Li2O(001) (#136), 13.8 Å film
functional: LDA
remark: doubtful: it includes the strain energy of another functional's geometry
surface formation energy: 1.34 J m-2

Pb3CdSeTe3 (Amm2), (010) surface, 17.6 Å film
functional: HSE06
EA: 3.64 eV

β-Ba2TiO4
functional: HSE06
theoretical largest spacing between adjacent energy levels near the Fermi level: 5.745 eV
theoretical energy gap between occupied and unoccupied states: 5.745 eV

Sr2Pt3AgAl4 (#115), neutral vacant strontium site, 30-atom cell, from the pure elements
functional: r²SCAN
ΔEf: 3.15 eV

Fe2Co(110) (#139), 5.9 Å film
functional: HSE12s
theoretical band gap: 0.00 eV

NiCu5Al4(010) (#8), 4.1 Å film
functional: WC
near-Fermi-level density of states (DOS, window half-width ≈ 0.2 eV): 0.487 states/eV per atom

YbCuAs2(100) (#129), 7.8 Å film
functional: HSE06
theoretical band gap: 0.00 eV

CaZnO2(10-10) (#152), 15.7 Å film
functional: HSE06
EA: 1.87 eV